When the point defect Co_{Hf} in monoclinic hafnium dioxide (net spin moment: 4 μB for charge +1, 5 μB for charge 0, metastable defect configuration for charge +1) is calculated with HISS (remark: the same atoms are lower as another defect; may be a broken-symmetry spin state; such values missed their lab check), the vertical emission energy for radiative electron capture at charge state +1 is 4.33 eV.